Calculated properties

We ran LAK with a full core hole on r2SCAN geometries on an O atom (neighbours Zn at 1.95 Å (which has 4 O), In at 2.02 Å (5 O), In at 2.04 Å (4 O); 2.39 Å from the defect) at an O vacancy (charge +2; the missing O was bonded to 3 In and 1 Zn; nearest metals In at 2.3 Å, Zn at 2.5 Å, In at 2.7 Å, In at 3.2 Å and In at 3.3 Å) in a-In-Zn-O (cation ratio In:Zn = 1:2) (spectrum broadened by 1 eV, photon energies calibrated using the experimental ZnO peak) (remark: such values missed their lab check; a learned potential made the glass) and found that its O K-edge absorption threshold (taken at a cross-section of 0.25 Mb) is 531.27 eV, its center of mass of the O K-edge XAS spectrum between 528 and 548 eV is 538.29 eV, its O K-edge NEXAFS peak position (1st of 2) is 532.9 eV and its E_peak (O K-edge XAS, 2nd of 2 peaks) is 536.4 eV.
We ran r2SCAN with half a core hole on an O atom (neighbours Ga at 1.81 Å (which has 4 O), Ga at 1.89 Å (6 O), In at 2.03 Å (5 O); 2.52 Å from the defect) at an O vacancy (charge 0; the missing O was bonded to 2 In and 2 Ga; nearest metals Ga at 1.8 Å, In at 1.8 Å, Ga at 2.2 Å, In at 2.8 Å and Ga at 3.5 Å) in a-In-Ga-O (cation ratio In:Ga = 1:2) (spectrum broadened by 1 eV, photon energies calibrated using the experimental ZnO peak) (remark: such values missed their lab check; a learned potential made the glass; includes a lasting rearrangement of the glass) and found that its O K-edge absorption threshold (taken at a cross-section of 0.25 Mb) is 531.99 eV, its center of mass of the O K-edge XAS spectrum between 528 and 548 eV is 539.54 eV, its O K-edge NEXAFS peak position (1st of 2) is 534.6 eV and its E_peak (O K-edge XAS, 2nd of 2 peaks) is 539.7 eV.